Computed values

Calculations on cubic AlPt3 [Pm-3m, no. 221] with MACE-MPA-0 (machine-learned potential) yield a cell volume per atom of 15.1 A^3/atom.

With GGA-PBEsol, we obtain for Sc2InGaO6 [R3] (-1.2% uniaxial strain along [11-20]) a cell volume per atom of 11.3 A^3/atom.

With PET-OMat-S (machine-learned potential), we obtain for orthorhombic Ga3InN3Sb [Pmm2, no. 25] a G_VRH of 53.01 GPa, a Young's modulus (Voigt–Reuss–Hill average) of 135.0 GPa, a Poisson's ratio (Hill) of 0.274, a longitudinal sound speed in the polycrystalline material of 5.186 km/s, a polycrystalline shear wave velocity of 2.895 km/s and an elastic Debye temperature θD of 380.8 K.

With GGA-PBEsol, we obtain for 8H-ZnS [P63mc] (+2.4% biaxial strain in the (0001) plane, other dimensions held) a harmonic mean of the directional hole effective masses of 0.358 m₀, a strain-induced change in total energy of 11.57 meV per atom and an average in-plane stress (tensile positive) of 4.068 GPa. When unstrained ZnS (phase not stated) is measured, the hole mass is 0.58 m_e.

Calculations on a sheet of MoWTe4 (+1.5% biaxial strain in its plane) with HSE06@PBE yield a calculated energy band gap of 1.59 eV.

With GGA-PBEsol, we obtain for monoclinic CoLaSb3 [C2/m, no. 12] a Sb-site bond distance averaged over the first neighbor shell of 2.727 Å.

Calculations on monoclinic Cl2H4MgO2 [C2/m, no. 12] with AM05 yield a calculated direct band gap of 5.696 eV.

Calculations on Ga-I (-0.8% uniaxial strain parallel to [010]) with GGA-PBEsol yield a longest Ga–X distance (X = first-shell neighbor) of 2.772 Å and a mean transverse strain ε_trans of 0.201 %.

With GGA-PBEsol, we obtain for CoF2 [P42/mnm] (+1.6% biaxial strain in the (001) plane, other dimensions held) (remark: without LO-TO splitting) a maximum zone-center phonon frequency (no LO-TO splitting) of 435 1/cm.

With MACE-MPA-0 (machine-learned potential), we obtain for beta-NaFeO2-type InLiS2 (under +1.5% shear between [100] and [010]) a strain-induced change in total energy of 0.314 meV per atom and a shearing stress (τ) of 0.285 GPa.

With r²SCAN, we obtain for trigonal CN3V4 [P3m1, no. 156] (under an applied pressure of 4.5 GPa) a unit-cell parameter a of 3.010 Å, a cell length c of 10.81 Å, a ρ_calc of 5.049 g/cm3, a mean nearest-neighbor separation of 1.873 Å, a shortest C–X distance (X in the first shell) of 1.894 Å and a longest C–X distance (X = first-shell neighbor) of 1.920 Å.

With r²SCAN+rVV10, we obtain for hexagonal BGaP2 [P-6m2, no. 187] a heat of formation of 0.40 eV per atom.

With r²SCAN, we obtain for cubic AgCl6CsRbSb [F-43m, no. 216] a cell volume per atom of 30.2 A^3/atom.

Calculations on rhombohedral Ga2O6ScTi [R3, no. 146] (with the lattice vectors of ScAlGa2O6) with GGA-PBEsol yield an electronic density of states near the Fermi level (within about 0.2 eV) of 0.482 states/eV per atom, a spin polarization around the Fermi energy of 99.77 % and a highest spin moment of any atom of 0.804 μB.

With GGA-PBE, we obtain for monoclinic ordered Ta0.2Nb0.8N [Cm, no. 8] (-1% uniaxial strain parallel to [001]) an electronic density of states near the Fermi level (within about 0.2 eV) of 0.101 states/eV per atom.

With r²SCAN, we obtain for tetragonal ordered HgSe0.8Te0.2 [I-4m2, no. 119] (-1% uniaxial strain parallel to [001]) a strain-induced change in total energy of 0.200 meV per atom and a uniaxial stress (tension positive) of -0.193 GPa.

With GGA-PBE, we obtain for orthorhombic Ag2Pt3Ru5 [Cmmm, no. 65] (+3% [100] uniaxial strain, lateral dimensions fixed) an electronic density of states near the Fermi level (within about 0.2 eV) of 1.480 states/eV per atom, a spin polarization around the Fermi energy of -1.71 %, a highest spin moment of any atom of 0.469 μB, a strain-induced change in total energy of 13.43 meV per atom and a uniaxial stress (tension positive) of 9.169 GPa.

Calculations on rhombohedral AlInO3 [R3c, no. 161] with GGA-PBEsol yield a calculated direct band gap of 2.206 eV.

With GGA-PBEsol, we obtain for tetragonal AlCoCuIr [I-4m2, no. 119] an electronic density of states near the Fermi level (within about 0.2 eV) of 0.950 states/eV per atom, an average electron speed at the Fermi level of 2.605 10⁵ m/s, a spin polarization around the Fermi energy of -40.12 % and a highest spin moment of any atom of 1.354 μB.

Calculations on orthorhombic BC7K [Amm2, no. 38] with HSE06@PBE yield a calculated energy band gap of 0.67 eV.

Calculations on tetragonal CoF6K2Pd [P4/mmm, no. 123] (with the lattice vectors of K2CoNiF6) with GGA-PBEsol yield a highest spin moment of any atom of 2.364 μB.

With PBE+D3(BJ), we obtain for trigonal SSeTeZn3 [P3m1, no. 156] a cell volume per atom of 23.2 A^3/atom.

With GGA-PBE, we obtain for K2AgCrF6 [Fm-3m] a cell volume per atom of 16.2 A^3/atom.

Calculations on trigonal Mg5O6Zn [P31m, no. 157] (ε_biax = +2% in the (10-10) plane) with r²SCAN yield an effective mass of electrons of 0.35 m₀.

Calculations on monoclinic ordered InTe0.5Se0.25S0.25 [Cm, no. 8] (ε_biax = -2.25% in the (100) plane) with PET-OMat-S (machine-learned potential) yield a strain-induced change in total energy of 4.926 meV per atom and an average in-plane stress (tensile positive) of -1.156 GPa.

Calculations on monoclinic Ge2Ir3Ni5Si6 [Pm, no. 6] with GGA-PBE yield a unit-cell parameter a of 5.290 Å, a lattice parameter b of 3.481 Å, a cell length c of 11.82 Å, a ρ_calc of 9.028 g/cm3, a mean nearest-neighbor separation of 2.346 Å and a β (conventional cell) of 90.19 degrees.

Calculations on trigonal Si2Sn2Sr [P-3m1, no. 164] (+1.5% uniaxial strain parallel to [0001]) with GGA-PBE (remark: doubtful) yield an electronic density of states near the Fermi level (within about 0.2 eV) of 0.272 states/eV per atom.

With GGA-PBEsol, we obtain for orthorhombic InLuNi2Y [Amm2, no. 38] (ε_biax = +1% in the (100) plane) a unit-cell parameter a of 3.547 Å, a lattice parameter b of 3.861 Å, a cell length c of 14.11 Å, a ρ_calc of 8.525 g/cm3, a mean nearest-neighbor separation of 2.613 Å and a shortest Lu–X distance (X in the first shell) of 2.739 Å.

Calculations on cubic FeNi6Pt [Fm-3m, no. 225] with PET-OMat-S (machine-learned potential) yield a cell volume per atom of 11.6 A^3/atom.

With GGA-PBE, we obtain for Er3SmFe8As8 [P4/mmm] a cell volume per atom of 15.8 A^3/atom.

Calculations on Al6As [R-3m] with GGA-PBE yield a heat of formation of 0.15 eV per atom.

With GGA-PBE, we obtain for CdLaScO4 [I4mm] a harmonic mean of the directional hole effective masses of 1.134 m₀.